First-principles data

[LDA] GeBiSbTe4, sheet (remark: doubtful): electron affinity = 5.21 eV
[GGA-PBE] ordered InSe0.5S0.5, sheet, +4.8% uniaxial strain along a shortest lattice vector, other dimensions held (remark: doubtful): electron affinity = 4.87 eV
[GGA-PBE] LaOBiS2, sheet, -0.8% biaxial strain in its plane: electron affinity = 4.31 eV
[GGA-PBE] HfS3, sheet, +1.6% biaxial strain in its plane: electron affinity = 4.88 eV
[GGA-PBE] WSeTe, sheet, on the lattice of TiSeTe: electron affinity = 4.30 eV
[HSE] In2SbBr, sheet (remark: doubtful): electron affinity = 3.40 eV
[GGA-PBE] GeS, sheet, on the lattice of GeSe: electron affinity = 3.53 eV
[LAK] PbSe, sheet, +4.8% biaxial strain in its plane: electron affinity = 3.02 eV
[LDA] Ga2SeS, sheet (remark: doubtful): electron affinity = 3.81 eV
[GGA-PBEsol] As2Se3, sheet: electron affinity = 4.61 eV
[rev-vdW-DF2] WTe2, sheet: electron affinity = 3.79 eV
[GGA-PBEsol] InTe, sheet, +1% biaxial strain in its plane: electron affinity = 3.96 eV
[HSEsol] SbNbC2, sheet, on the lattice of SbVC2 (remark: doubtful): electron affinity = 5.46 eV
[PW91] BiGe2SbS5, sheet, +2.25% biaxial strain in its plane (remark: doubtful): electron affinity = 5.14 eV
[WC] Sb2SeTe2, sheet (remark: doubtful): electron affinity = 4.28 eV
[HSE] ordered Hf0.5Zr0.5Se2, sheet, -1.5% uniaxial strain along a shortest lattice vector: electron affinity = 4.93 eV